DFT results

| Compound | Case | Theory | Remark | ¹¹⁵In NMR quadrupolar coupling parameter C_Q [MHz] |
|---|---|---|---|---|
| amorphous InGaZnO4 of low density (5.24 g/cm³) | In atom (bonded to 5 O at 2.06 to 2.27 Å), defect-free, quenched sample 4 | LAK on r2SCAN geometries | such values missed their lab check, which had only other elements; a learned potential made the glass | -227 |